crystal; symmetry; case; functional; lattice thermal conductivity along c at 600 K by the Boltzmann equation in r2SCAN [W/(m K)]
tetragonal SiO2; I-42d; temperature: 600; r2SCAN; 4.84
cubic SrLaAlSiO6; F-43m; temperature: 600; r2SCAN; 6.61
tetragonal ordered InAs0.5P0.5; I-42d; temperature: 600; r2SCAN; 14.99
cubic Sr2Ge; Fm-3m; temperature: 600; r2SCAN; 1.77